DFT results

Crystal; Case; Theory; Remark; N 1s core-level shift (CLS) from the N site with 2 C and one Hf as bonded neighbors in gas-phase Hf(C5H5)(NMe2)3 [eV]
dried non-crystalline SiO2 with strained, surface-exposed Si and free OH at an areal density of 1.4 nm⁻²; N atom (bonded to 2 C and Hf) of intact adsorbed HfCp(NMe2)3, coverage 0.69 per nm²; PBEsol ΔSCF on r2SCAN+rVV10 geometries; "not checked against measurements; one small patch, and a learned potential made the glass; the surface is metastable, as it has a lower form; partly dissociated, with a bond stretched by over 18%"; 1.55